DFT results

TaGa2O4 (space group Imma), on the lattice of VGa2O4 / r2SCAN / theoretical band gap 0.00 eV
In2Ga5As6Sb (space group R3m) / PET-OMat-S (machine-learned potential) / shear modulus (Hill average) 30.30 GPa / Young's modulus (Hill average) 76.22 GPa / elastic constant C11 96.67 GPa / elastic constant C12 31.59 GPa / elastic constant C13 26.79 GPa / elastic constant C33 108.5 GPa
SrTiN₂O₈ (space group No. 15) / r2SCAN / volume 11.5 Å³/atom
Mn₂Zn₂N (space group No. 123), cell parameters taken from Mn₂Cu₂N / PBEsol / theoretical band gap 0.00 eV
InCrGaF₆ (space group No. 5) / PBEsol (remark: doubtful: two programs disagree under PBEsol) / electron effective mass 2.29 m_e
Sn₂Te₂Se (space group No. 36), [100] axis strained uniaxially by -2.25% / PBEsol / volume 28.9 Å³/atom
GdAgSe₂ (space group No. 109), at 6 GPa / MACE-MPA-0 (machine-learned potential) / volume 22.8 Å³/atom
Sb₂Se₂Te (space group No. 160), shear strain of +3.6% between the [112̄0] and [0001] directions / LDA / theoretical smallest direct gap 0.477 eV
La₂NiSb (space group No. 62), [001] axis strained uniaxially by -2% / PBEsol+DMFT / largest lasting moment of a d shell in the paramagnet 0.071 μB / largest instantaneous moment of a d shell 1.024 μB / mass enhancement of the quasiparticles 1.089
ZrTi₄S₁₀ (space group No. 164) / HISS / theoretical smallest direct gap 1.631 eV
Ga₇AlSe₅S₃ (space group No. 156), at 2 GPa / HSE06+D3 / lattice constant a 3.652 Å / lattice constant c 31.01 Å / density 4.664 g/cm³ / mean distance to the nearest neighbour 2.391 Å / shortest distance from S to its first shell of neighbours 2.341 Å / longest distance from S to its first shell of neighbours 2.347 Å
NaMg₅ (space group No. 191), cell parameters taken from SrMg₅ / PBEsol+SOC / density of states within about 0.2 eV of the Fermi level 0.445 states/eV per atom
LuTaO₄ (lutetium tantalate) (space group No. 36), [001] axis strained uniaxially by +3% / r2SCAN / theoretical band gap 3.98 eV
Ni2Pd2Cu (space group Cmcm) / r²SCAN+rVV10 / magnetic moment 0.42 μB/atom
Rb2CaSe2O8 (space group R-3m), -0.75% biaxial strain in the (0001) plane / vdW-DF-C09 (remark: doubtful) / hole mass (harmonic mean over directions) 6.364 m_e
TlCu₂InCl₆ (space group No. 148), [112̄0] axis strained uniaxially by -0.75% / HSE06 / volume 28.5 Å³/atom
Au₅Sn (space group No. 155) / mTASK / theoretical band gap 0.00 eV [experiment: band gap 0 eV (a metal, no gap)]
Sc₄CGa₂ (space group No. 139), cell parameters taken from Y₄CGa₂ / HSE06 / bulk modulus 13 GPa
Ru₂NiAl₃ (space group No. 123) / SCAN / density of states within about 0.2 eV of the Fermi level 0.523 states/eV per atom
UCo₄Sn (space group No. 216) / r2SCAN (remark: without LO-TO splitting) / highest zone-center phonon 347 cm-1
rock-salt nickel(II) oxide / LDA / spin polarisation near the Fermi level -10.14 %
LiAgGa₂Se₄ (space group No. 82) / MACE-MPA-0 (machine-learned potential) / formation energy -0.70 eV/atom
BeZn₃Se₄ (space group No. 215), +3% strain along the [001] axis, no transverse cell relaxation / HSE06 / theoretical smallest direct gap 2.730 eV / hole mass (harmonic mean over directions) 0.356 m_e / energy relative to the unstrained cell 5.714 meV/atom / uniaxial stress, positive in tension 2.804 GPa
NaAgSe (space group Cmme) / r2SCAN (remark: doubtful: it relaxed to a cell whose proportions differ from the given one's by over 8%) / bulk modulus 26 GPa